Calculated properties

| Formula | System | Method | Remark | Fraction of the surface covered by the molecules' van der Waals spheres | Diameter of the widest opening [Å] | Mean height of the molecules' top atoms above the surface [Å] |
|---|---|---|---|---|---|---|
| methylated amorphous SiO2 with 2.8 Si-CH3/nm² and 1.4 OH/nm² (model of SiOCH) | full inhibitor layer of hexafluoroacetylacetone (enol) (bound by Hhfac + OH* → C5HO2F6* + H2O), A = 1.45 nm², θ = 0.7 molecules nm⁻² | r2SCAN+rVV10 | another form might fill its gaps; one patch of a glass that a learned potential made; the slab may have a lower form; this layer may not form | 0.30 | 7.9 | 3.3 |